tetragonal InGaAl2N4 [I-4] by HSE06@PBE => calculated minimum vertical band gap 3.289 eV
InVO4 [I41/a], on the lattice of LuVO4 by PW91 => calculated minimum vertical band gap 1.615 eV
trigonal Bi2SbS3 [P-3m1] by DFT-r2SCAN => atomic volume 24.3 Å³ per atom
triclinic PtSn3P2 [P1], -2.4% biaxial strain in the (001) plane by DFT-PBE => mean density of states in a window of roughly ±0.4 eV centred on EF 0.154 states/eV per atom